Ru (space group P63/mmc, No. 194), (0001) cleavage with Co replacing Ru atoms at the fracture plane, 15.79 Co per nm² or 1 per primitive cell of the plane, neutral cell, cut between atomic planes 2.13 Å apart
functional: PBEsol on rescaled r2SCAN geometries
remark: the same calculation in r2SCAN missed its lab check
segregation energy per Co atom from the bulk to the relaxed fracture surface (negative for an embrittler): -0.21 eV
relative change in relaxed cleavage energy compared with the pristine crystal: -8.9 %